DFT results

MoSi2(110) surface step CH3CH2CH2CH(a) → CH3CH2CH2C(a) + H(a) (tetragonal phase, Mo/Si-terminated) by harmonic transition-state theory on optB88-vdW//rev-vdW-DF2 (remark: the same calculation in rev-vdW-DF2 missed its lab check on barriers) → log₁₀ of the forward rate constant kf (s⁻¹) at 200 °C 11.5, log₁₀ of the forward rate constant kf (s⁻¹) at 300 °C 11.8, log₁₀ of the forward rate constant kf (s⁻¹) at 400 °C 12.1, log10(k_rev/s⁻¹) at 300 °C, per site at unit coverages 6.7
amorphous indium-gallium oxide (1:2 In:Ga), O atom (bonded to 1 In and 2 Ga; to 1 In and 3 Ga without the defect; 2.04 Å from the defect) at an O vacancy (charge +2; the missing O was bonded to 2 In and 1 Ga; nearest metals Ga at 2.2 Å, In at 2.5 Å, Ga at 2.5 Å, In at 2.9 Å and In at 3.5 Å) by HSE06 on r²SCAN geometries (remark: such values missed their lab check; a learned potential made the glass) → C_Q (e²qQ/h) of ¹⁷O 4.83 MHz
a-In–Ga–Zn–O with cation ratio In:Ga:Zn = 2:3:1, Ga atom (bonded to 4 O at 1.82 to 1.91 Å) (the higher in coupling of 2 such), quenched, defect-free, sample ID 7 by LAK on r²SCAN geometries (remark: such values missed their lab check; a learned potential made the glass; the sign means little, as η is near 1) → ⁷¹Ga QCC (C_Q) 24.7 MHz
Al (space group Fm-3m), randomly placed Ni atoms on Al sites, 12.0 per 100 lattice sites by r²SCAN on PBEsol geometries → estimated relative weight of Al states in the Fermi-level PDOS 50 %, estimated relative weight of Ni states in the Fermi-level PDOS 50 %
substitutional Cu on Ru sites at the RuAl(110)/O-terminated α-quartz SiO2(0001) coincidence interface, Γ = 1/1.26 atoms/nm², 10:6 interface supercell, twisted by 0°, SiO2 lattice strained 1.1% and -1% by r2SCAN (remark: this method missed its lab check; an idealized interface, with no sites tried inside the SiO2; the partner has distorted; may not be fully relaxed; the host has moments that may be an artifact; the interface was relaxed in a higher electronic state; the conductor would break within itself first; the fracture surfaces are metastable; the bare oxygen-rich face may have a lower form) → ΔW_sep per solute atom (Rice-Wang), solute on the RuAl fracture surface, negative for embrittlement 0.89 eV, change in Griffith work of interfacial separation due to the solute, per unit area, solute on the RuAl free surface after cleavage 0.11 J m-2
GeO2 glass, one H2 molecule, at one cell's bottleneck, in a ring of 11 Ge and 11 O atoms, centred 2.15 Å from the nearest atom of the undisturbed glass, closest contact H to O 2.08 Å by PBE0-D3(BJ) on r²SCAN+rVV10 geometries (remark: not checked against measurements; a learned potential made the glass) → permeation activation energy EP (maximum along the most favorable pathway through the glass, measured from the free gas) 0.52 eV, diffusion activation energy ED (maximum along the most favourable pathway through the glass, measured from the most stable site) 0.64 eV
reaction Ru(chd)* → Ru* + chd* on Al/Ru-terminated RuAl(110), chd: 1,3-cyclohexadiene by optB88-vdW//rev-vdW-DF2 (remark: the same calculation in rev-vdW-DF2 missed its lab check) → activation energy from the adsorbed reactant 0.90 eV
reaction Co(tmeda)Cl2* → Co(CH3N(CH2)CH2CH2N(CH3)CH3)Cl2* + H* on Si-terminated CoSi2(111) precovered with 6.1 Co per nm², 1.49 nm² cell, tmeda: tetramethylethylenediamine by harmonic transition-state theory on RPBE//rev-vdW-DF2 (remark: the barrier may be too high, as the path starts above the reactants' lowest state; may be too fast, as any rise to the separated fragments isn't counted) → log10 of the reaction probability per gas-surface collision at 300 °C -16.2
Si(100)-(2×1), with one NH2 and one H on each dimer, and every NH2 on the same side of the row, band of the symmetric N-H stretch of NH2 bonded to Si (3 modes per cell) at the reacting site before the step N-H* + SiMe3(NMe2) → N-SiMe3* + HNMe2, 1.2 nm² cell by rev-vdW-DF2 (remark: not checked against measurements) → surface-normal component of the infrared intensity per cell 8.6 km/mol
IrCl3* scission to IrCl2* + Cl* on Si-terminated IrSi (011) (axis convention b < a < c) precovered by 19.1 Ir nm⁻², surface cell area 1.57 nm² by rev-vdW-DF2 (remark: this method missed its lab check on clean surfaces' barriers; the surface itself rearranges; an adsorbed state may be short-lived; it may split as it lands) → activation energy from the adsorbed reactant 0.05 eV
aqueous half-reaction [TiOF(H2O)4]⁺ + e⁻ ⇌ [TiF(OH)2(H2O)3] by r²SCAN-D4/SMD//B3LYP-D4 with no outer waters and a literature proton hydration energy (remark: the same calculation in ωB97M-V/SMD missed its lab check; the method's mean absolute error on like measurements is 0.26 V) → E⁰ vs. standard hydrogen electrode -0.87 V
(001)-oriented SnF4 surface, reaction Sn(OH)2* + F* + H2O(g) → Sn(OH)3* + HF(g) at a top Sn atom (originally bonded to 6 F), 1.65 nm² surface cell by HSE06-D3(BJ)//r²SCAN+rVV10 (remark: not checked against measurements) → reaction energy of the ligand's uptake -0.10 eV